DFT results

Q: What does rev-vdW-DF2//r2SCAN+rVV10 give for the etch step (*Si)3Si(OH) + HCl(g) → (*Si)3SiCl + H2O(g) (HCl replacing OH) on OH-terminated Si(111) (one OH per top-layer Si) (cell area 1.15 nm²) (remark: not checked against measurements; a proton is already shared or passed in the adsorbed state)?
A: The adsorption energy of the pre-reaction complex (negative if exothermic) is -0.57 eV.

Q: What does rev-vdW-DF2//r2SCAN+rVV10 give for the reaction Al-N-H* + TaCl5 → Al-N-TaCl4* + HCl (next cycle's ligand exchange; following N-H* + AlMe3 → N-AlMe2* + CH4 and then N-AlMe2* + NH3 → N-AlMe(NH2)* + CH4 and then N-AlMe(NH2)* + NH3 → N-Al(NH2)2* + CH4; the grafted Al is bonded to one N and two NH2 of the surface) on β-Si₃N₄(0001) with respective NH₂ and NH surface densities of 6.0 and 6.0 nm⁻² (cell area 1.50 nm²) (remark: not checked against measurements; includes a rearrangement of the surface; other bonds change too)?
A: The energy of adsorption of the unreacted species (exothermic taken as negative) is -2.34 eV.

Task: estimate the r2SCAN+rVV10 result for the reaction Ga(CH3)3(g) + NH2* → NH(Ga(CH3)2)* + CH4(g) (exchange with a surface group; the two bonds swap partners) at a surface In atom on otherwise bare InN(101̄0) (H on an adjacent N, 1.61 nm² surface cell) (remark: not checked against measurements; the surface rearranged as it relaxed).
Answer: precursor-state adsorption energy before reaction (negative = bound) -2.03 eV, net reaction energy including product desorption, from separated reactants to separated products -1.16 eV, E(adsorbed products) − E(separated reactants), before desorption -1.26 eV and desorption energy of the gaseous product 0.10 eV

Q: What does HSE06-D3(BJ)//r2SCAN+rVV10 give for the reaction Ge-H* + SiH(NMe2)3 → Ge-SiH(NMe2)2* + HNMe2 (ligand exchange on a hydrogen-ended surface) on H-covered Ge(100)-(2×1) at 1 ML (one H per dimer atom) (1.28 nm² supercell) (remark: not checked against measurements)?
A: The precursor-state adsorption energy before reaction (negative = bound) is -0.70 eV, the net reaction energy including product desorption, from separated reactants to separated products is -0.31 eV and the E(adsorbed products) − E(separated reactants), before desorption is -0.19 eV.

Task: estimate the RPBE//r2SCAN+rVV10 result for the etch step (*O)SiF3 + CHF3(g) → *OCHF2 + SiF4(g) (CHF3 breaking the last Si-O back bond; once the site has reacted with 2 HF) on OH-terminated amorphous SiO₂ (4.1 OH nm⁻²) (initial d(Si-F) = 1.56, 1.57, 1.57 Å and d(Si-O) = 1.60 Å at the reacting Si, 1.60 Å bond broken, cell area 1.45 nm²) (remark: not checked against measurements; one patch of a glass that a learned potential made; one site of one small amorphous model; the surface is metastable, as it has a lower form).
Answer: adsorption energy of the pre-reaction complex (negative if exothermic) 0.27 eV, reaction energy ΔE_r (free reactants → free products) 0.04 eV, ΔE on going from isolated reactants to isolated products at the preferred site among those tested -0.20 eV and reaction energy ΔE_r (free reactants to adsorbed products, desorption excluded) 0.43 eV

Q: What does rev-vdW-DF2//r2SCAN+rVV10 give for the etch step HCl(g) → Cl (held as an anion, near the surface but with no covalent bond to it) + H (on 1 OH), with the surface's O-H formed, and O-H parted (HCl splitting its H-Cl bond, starting over Al and O) on amorphous Al₂O₃ surface with an OH density of 7.2 nm⁻² (1.11 nm² supercell) (remark: not checked against measurements; one patch of a glass that a learned potential made; the surface is metastable, as it has a lower form)?
A: The adsorption energy of the unreacted molecule (negative = exothermic) is -0.48 eV and the reaction energy with the separated reactants as the zero of energy is -1.10 eV.

Q: What does r2SCAN+rVV10 give for the etch step Cl2(g) → Cl (held as an anion, near the surface but with no covalent bond to it) + Cl (on a further Ge and a further Si), with the surface's Ge-Si parted (the first reaction of Cl2 near the Si-Ge back bond of (*Ge)2(*GeCl)SiCl) on Si0.5Ge0.5(100)-(2×1), with one Cl on each dimer atom (near the site: one Ge that starts bonded to Si at 2.38, Ge at 2.44, Ge at 2.44 and Ge at 2.45 Å, 1.22 nm² cell) (remark: not checked against measurements; one random arrangement of the alloy)?
A: The adsorption energy of the pre-reaction complex (negative if exothermic) is -0.21 eV and the product energy minus the sum of the isolated reactant energies is -0.32 eV.